We ran r²SCAN+rVV10 on ordered Hf<sub>0.5</sub>Zr<sub>0.5</sub>S (space group #166) and found that its shear modulus is 58 GPa and its Young's modulus is 155 GPa.
When AsBrSr<sub>2</sub> (space group #166) is calculated with r²SCAN+rVV10, the bulk modulus is 32 GPa.
When Ca<sub>4</sub>LaTe<sub>5</sub> (space group #139) is calculated with r2SCAN, the volume is 32.9 Å³ per atom.
We ran r²SCAN's bands fitted to HSE06's (without spin-orbit coupling) on Mg3ZnTe4 (space group P-43m) (temperature: 900, bands: hse06, carriers: holes, doping: 19) and found that its band gap of the bands used, in HSE06 is 2.82 eV.
When Dy<sub>2</sub>O<sub>7</sub>Pt<sub>2</sub> pyrochlore is calculated with HSE06 (remark: 4f moments left out), the magnetic moment is 0.00 μB per atom.
When brownmillerite (C4AF) is calculated with HSE06, on the structure from r²SCAN+U, the electronic permittivity is 3.74.
When CuCd2GaTe4 (space group I-42m) is calculated with r²SCAN+rVV10, the lattice thermal conductivity in its best direction at 300 K by the Boltzmann equation in r2SCAN is 4.53 W/(m K) and the rise in the lattice thermal conductivity in r2SCAN with dispersion forces at 300 K with one isotope of each element is 1.3 %.
When Ba<sub>3</sub>DyIrO<sub>9</sub>Ru (space group #186) is calculated with r2SCAN, the bulk modulus is 129 GPa.
When K2SnBi (space group Pbcm) is calculated with r2SCAN, the volume is 37.4 Å³ per atom.
We ran anisotropic Eliashberg theory in r²SCAN on BaPd3Ge (space group Imma) and found that its superconducting temperature by anisotropic Eliashberg theory in r2SCAN, with any correction for spin-orbit coupling is 0.4 K.
When chalcopyrite MgSnAs2 (space group I-42d) is calculated with ensemble Monte Carlo (on r²SCAN's valleys corrected by HSE06), the mean velocity of electrons over their first 50 nm at 100 kV/cm and 600 K is 2.98 10⁷ cm/s and the drift velocity of electrons at 100 kV/cm and 600 K is 0.34 10⁷ cm/s.
We ran r2SCAN on BiCa<sub>2</sub>O<sub>4</sub> (130) (space group #55) and found that its surface energy is 0.57 J/m².
We ran r²SCAN+rVV10 on AlMg (space group #123) and found that its volume is 18.8 Å³ per atom.
We ran r²SCAN+rVV10 with the gap of HSE06, with independent particles on γ-indium(II) selenide and found that its highest principal long-wave refractive index is 2.87 and its energy of the single oscillator that stands for its dispersion is 3.4 eV.
When CuLi<sub>2</sub>O<sub>8</sub>W<sub>2</sub> (space group #2) is calculated with Meep, on r²SCAN+U with the gap of HSE06, the wire-grid extinction ratio at 248 nm is 3.2 dB and the wire-grid transmittance at 248 nm is 89 %.
When FeV<sub>3</sub> (210) (space group #223) (non-spin-polarized) is calculated with PBEsol, the work function is 4.35 eV.